DFT results

When ordered Si<sub>2.5</sub>Ge<sub>0.5</sub>P<sub>4</sub> (Cc) is calculated with r²SCAN (remark: doubtful: it includes the strain energy of another functional's geometry), the ΔH<sub>f</sub> is 0.0 eV per atom. We ran HSE on ZnWN2 (P63/mmc) and found that its ΔH<sub>f</sub> is -0.3 eV per atom. We ran revTPSS on Sb<sub>2</sub>S<sub>2</sub>Se (Immm) (remark: doubtful: it includes the strain energy of another functional's geometry) and found that its ΔH<sub>f</sub> is -0.2 eV per atom. We ran LDA on YZr2N3 (I4/mmm) (remark: doubtful: it includes the strain energy of another functional's geometry) and found that its ΔH<sub>f</sub> is -2.1 eV per atom. When Hf<sub>7</sub>Mo (I4/mmm) is calculated with r²SCAN, the ΔH<sub>f</sub> is 0.1 eV per atom. We ran GGA-PBEsol on Nb<sub>2</sub>Au<sub>4</sub>Cd<sub>3</sub> (P-3m1) and found that its ΔH<sub>f</sub> is 0.0 eV per atom. We ran PET-OMat-S (machine-learned potential) on Zn<sub>6</sub>S<sub>2</sub>SeTe<sub>3</sub> (P3m1) and found that its ΔH<sub>f</sub> is -0.6 eV per atom. We ran GGA-PBEsol on ordered ScTe<sub>0.5</sub>Se<sub>0.5</sub> (P4/mmm) and found that its ΔH<sub>f</sub> is -1.3 eV per atom. We ran GGA-PBEsol on Ti6In2O (Fm-3m) and found that its ΔH<sub>f</sub> is -0.8 eV per atom. When Hf<sub>3</sub>S<sub>2</sub>Te<sub>4</sub> (P3m1) is calculated with r²SCAN+rVV10, the ΔH<sub>f</sub> is -1.3 eV per atom. When TiNi<sub>6</sub>Pb (P4/mmm) is calculated with PET-OMat-S (machine-learned potential), the ΔH<sub>f</sub> is -0.2 eV per atom. When ordered GaTe<sub>0.25</sub>S<sub>0.75</sub> (C2/m) (P1 ordering, 50% unlike pairs) is calculated with SevenNet-0+D3(BJ) (machine-learned potential), the ΔH<sub>f</sub> is -0.6 eV per atom. We ran HSE on TiV<sub>2</sub>Co (Immm) and found that its ΔH<sub>f</sub> is -0.1 eV per atom. When CoMn (Pnma) is calculated with GGA-PBEsol, the ΔH<sub>f</sub> is -0.1 eV per atom. We ran SevenNet-l3i5 (machine-learned potential) on HfAuSi2 (P4/nmm) and found that its ΔH<sub>f</sub> is -0.4 eV per atom. We ran MACE-MPA-0 (machine-learned potential) on Zr2WAg (P4/mmm) and found that its ΔH<sub>f</sub> is 0.0 eV per atom. We ran AM05 on Ta<sub>8</sub>Ge (I4/mmm) (remark: doubtful: it includes the strain energy of another functional's geometry) and found that its ΔH<sub>f</sub> is -0.1 eV per atom. When CoFe<sub>7</sub> (Fm-3m) is calculated with HSE (remark: doubtful), the ΔH<sub>f</sub> is 0.0 eV per atom. We ran TM on Mn<sub>3</sub>Ni (Pm-3n) (remark: doubtful: it includes the strain energy of another functional's geometry) and found that its ΔH<sub>f</sub> is 0.1 eV per atom. We ran r²SCAN on Mn<sub>3</sub>FeGe<sub>2</sub>F<sub>12</sub> (C2) and found that its ΔH<sub>f</sub> is -2.5 eV per atom. We ran PET-OMat-S (machine-learned potential) on Ni6In2SnSb (Pmm2) and found that its ΔH<sub>f</sub> is -0.1 eV per atom. When Y<sub>5</sub>Se<sub>7</sub> (C2/m) is calculated with MACE-MPA-0 (machine-learned potential), the ΔH<sub>f</sub> is -1.9 eV per atom. When Ti<sub>2</sub>Nb<sub>2</sub>Cr<sub>6</sub>CoNi (P2/m) is calculated with r²SCAN, the ΔH<sub>f</sub> is 0.1 eV per atom. When Ru2Cu7 (Immm) is calculated with r²SCAN, the ΔH<sub>f</sub> is 0.1 eV per atom. We ran GGA-PBEsol on β-quartz-type AlPO<sub>4</sub> and found that its ΔH<sub>f</sub> is -2.7 eV per atom. Experiment gives AlPO4 (phase not stated) a formation enthalpy of -1733 kJ/mol (298 K). When KCdPS<sub>4</sub> (I-4) is calculated with LDA (remark: doubtful: it includes the strain energy of another functional's geometry), the ΔH<sub>f</sub> is -0.6 eV per atom. When PbHg2ZnTe4 (I-4) is calculated with r²SCAN, the ΔH<sub>f</sub> is -0.3 eV per atom. When EuNi<sub>2</sub>Ga (P6<sub>3</sub>/mmc) is calculated with GGA-PBEsol, the ΔH<sub>f</sub> is -0.4 eV per atom. We ran LDA on Nb<sub>4</sub>Ru<sub>5</sub>Pt (C2/m) (remark: doubtful: it includes the strain energy of another functional's geometry) and found that its ΔH<sub>f</sub> is -0.3 eV per atom. When Hf<sub>2</sub>Pd<sub>3</sub>Au<sub>4</sub> (C2/m) is calculated with HSE, the ΔH<sub>f</sub> is -0.7 eV per atom. We ran LDA on ZrMo<sub>2</sub>Se<sub>8</sub> (P-3m1) and found that its ΔH<sub>f</sub> is -0.2 eV per atom. When TiHf<sub>2</sub>S<sub>6</sub> (P-31m) is calculated with r²SCAN+rVV10, the ΔH<sub>f</sub> is -1.8 eV per atom.